When K4NaAlO4 in I222, orthorhombic is calculated with HSE06, the theoretical bandgap is 4.00 eV.
When NiPtAl2 in P21, monoclinic is calculated with r2SCAN, the atomic volume is 13.4 Å3/atom.
When A15 Mo3Sn in Pm-3n, cubic is calculated with PBEsol, the total magnetic moment per atom is 0.00 μ_B/atom.
We ran VASP (PBEsol with hybrid band edges) on SnS doped to 10^20.03 cm⁻³ with sodium and grown at 450 °C with the anion chemical potential a fraction 1 of the way from the anion-poor to the anion-rich limit and found that its log10 of the free hole concentration p in cm⁻³ is 20.03, its log10 of the compensating charge density in cm⁻³ is 14.87 and its solute supersaturation Δμ is -0.0352 eV.